Computed values

Task: estimate the r2SCAN+rVV10 result for MoCl5 adsorbed on a full inhibitor layer of aniline (bound by aniline → C6H6N* + ½ H2; 3.7 per nm²) on clean (110) surface of copper (A = 1.08 nm² per cell) (remark: it binds more strongly between the inhibitors; the adsorbed precursor is ionized, so this holds only at about one per cell).
Answer: shortest distance from the molecule's Cl to an inhibitor's H 2.45 Å, height of the precursor's Mo above the undisturbed layer's top heavy atom 1.0 Å and net Bader charge of the adsorbed molecule -0.69 e